palmierite-type Ba3Nb2O8; HSE06 hybrid DFT; theoretical energy gap 6.14 eV
potassium calcium hydride K3Ca2H7 in I4/mmm, #139; r2SCAN meta-GGA; me* 0.85 mₑ
yttrium iridium germanide Y4Ir7Ge6 in Im-3m, #229; r2SCAN meta-GGA; Y 4d electron count per atom (filled states) 2.1; Y 4d-band center vs. EF (occupied states) -3.44 eV; Ir 5d electron count per atom (filled states) 8.0; Ir 5d-band center vs. EF (occupied states) -2.97 eV; Ge 4s electron count per atom (filled states) 1.3; Ge 4s-band center vs. EF (occupied states) -9.42 eV
Y2Zn4GaAl3 in P-4m2; r2SCAN meta-GGA; shear elastic modulus 50.5 GPa; E 126 GPa; Poisson's ratio ν 0.25; mass per unit volume 5.39 g/cm3; hydrostatic bulk modulus 84.7 GPa; universal anisotropic index 0.17
C7H4N2O2Se in P21, #4; r2SCAN+rVV10; ⟨V_Bader⟩(C) 10.5 Å³; ⟨V_Bader⟩(H) 5.6 Å³; ⟨V_Bader⟩(O) 16.4 Å³; ⟨V_Bader⟩(N) 14.9 Å³; ⟨V_Bader⟩(Se) 26.1 Å³
La6Ge2SbTe3 in C2/m; r2SCAN+rVV10; C46 -8.7 GPa
Ba2NCl in R3m, #160; r2SCAN+rVV10; me* (∥ ab) 0.65 mₑ; c-axis electron effective mass 0.81 mₑ
Sc3Pu(BO3)4 in C2; r2SCAN meta-GGA; Pu-projected spin moment magnitude from a calculation with spin-orbit coupling 4.31 Bohr magnetons; total spin magnetization with SOC 4.85 μB per formula unit
radium strontium silicide RaSrSi in Pnma, #62; r2SCAN meta-GGA; Si 3p electron count per atom (filled states) 4.4; silicon 3p band centre (filled states only, valence band top at zero) -0.92 eV
TlAgTeBr6 in P312, #149; r2SCAN+rVV10 shifted to the HSE06 gap; long-wavelength refractive index 2.33; optical dielectric constant 5.41; index of refraction at 589 nm 2.58; long-wavelength refractive-index anisotropy 0.021; refractive-index anisotropy at 589 nm 0.050; direct optical absorption onset E_onset at 1 μm⁻¹ 2.60 eV
intermetallic HfPtIn in P-62m, #189; r2SCAN meta-GGA; C11 259 GPa; C12 128 GPa; C13 123 GPa; C33 198 GPa; C44 88.9 GPa
intermetallic MgZr2Ni9 in P4/mmm, #123; r2SCAN meta-GGA; bulk modulus K 173 GPa
strontium gallium silicide Sr2Ga2Si in C2/m, #12; r2SCAN meta-GGA; C11 78.5 GPa; C12 22.8 GPa; C13 27.2 GPa; C22 97.3 GPa; C23 28.2 GPa; C33 78.4 GPa
scandium sulfide ScS in P63/mmc, #194; r2SCAN meta-GGA; ε2^inter(3 eV) 1.6; ε2^inter(5 eV) 5.2
AlTi4Se4S4 in F-43m, #216; r2SCAN meta-GGA; atomic volume 21.4 Å^3/atom
magnesium mercury selenide MgHgSe2 in R3m, #160; r2SCAN+rVV10; theoretical min. direct gap (incl. SOC) 0.55 eV